Computed values

compound & symmetry & method & E − E(Pm-3m) [meV atom⁻¹] \\
\hline
rhombohedral KTaO3 & R-3 & PET-OMat-S (machine-learned potential) & 15.99 \\